Simulation summary

MnCdS2 (P3m1)
functional: PBEsol
remark: not the ground state
cell volume per atom: 22.9 Å³ per atom

Ga5AlSb6 (P3m1), +1.5% biaxial strain in the (11-20) plane, other dimensions held
functional: PET-OMAD-S+D3(BJ) (machine-learned potential)
strain energy: 4.849 meV per atom
average in-plane stress (tensile positive): 1.808 GPa

HfS2, 2D slab
functional: PBEsol
remark: without LO-TO splitting
highest optical phonon frequency at Γ: 324 cm⁻¹

SnZnCu2Se4 (I-42m), (110) plane strained biaxially by -1.6%
functional: PBEsol
unit-cell parameter a: 5.662 Å
lattice constant c: 11.15 Å
mass density: 5.829 g/cm³
mean nearest-neighbor separation: 2.406 Å
minimum first-shell coordination distance d_min of Se: 2.372 Å
longest Se–X distance (X = first-shell neighbor): 2.585 Å
experiment: unstrained SnZnCu2Se4 (stannite, I-42m): a = 5.681, c = 11.34 Å (300 K), density 5.67 g/cm³ (298 K)

Mg4CdS3Se2 (R3m)
functional: r2SCAN
cell volume per atom: 24.6 Å³ per atom

GaAl3N4 (P-4m2), at 5 GPa
functional: PBEsol
lowest zone-center optical phonon frequency (negative if imaginary): 182.7 cm⁻¹
average electronic part of the relative permittivity: 4.837
mean long-wavelength refractive index: 2.199
birefringence n_∥ − n_⊥ relative to the optic axis: 0.000

CdZnTe2 (P3m1)
functional: revPBE
calculated lowest direct bandgap: 0.991 eV

NiCuAl2 (P2/m)
functional: PET-OMat-S (machine-learned potential)
remark: without LO-TO splitting
highest optical phonon frequency at Γ: 387 cm⁻¹

δ′-NbN (P63/mmc)
functional: PET-MAD-S 1.6 (machine-learned potential)
E − E(WC-type): 32.12 meV per atom

CuCoFe (P3m1)
functional: r2SCAN
calculated bandgap: 0.00 eV

TiGeO4 (Pnc2)
functional: SCAN
remark: doubtful: it includes the strain energy of another functional's geometry
formation enthalpy: -2.60 eV per atom

NbW2CrC4 (Pmm2)
functional: PBEsol
formation enthalpy: -0.15 eV per atom

GaBP2 (R3m), -4.5% biaxial strain in the (0001) plane, other dimensions held
functional: PET-OMat-S+D3(BJ) (machine-learned potential)
lowest zone-center optical phonon frequency (negative if imaginary): 117.9 cm⁻¹

SnWTe4 (P-6m2)
functional: rev-vdW-DF2
cell volume per atom: 28.2 Å³ per atom

Sc3In2AlN6 (P3m1), -0.75% biaxial strain in the (0001) plane
functional: CHGNet 0.3.0+D3(BJ) (machine-learned potential)
cell volume per atom: 11.0 Å³ per atom

PtMn3 (P63/mmc), uniaxial strain ∥ [1-100]: +4.5%
functional: revPBE
DOS(E_F): 0.503 states/eV per atom